Calculated properties

r2SCAN Berry phase and orbital centroids run on C/O co-doped hBN (C on B site (1,1) and N sites (0,0), (1,0), O on N site (0,1)) subjected to (+3, +3)% strain finished: change in permanent dipole moment Δμ = 3.35 D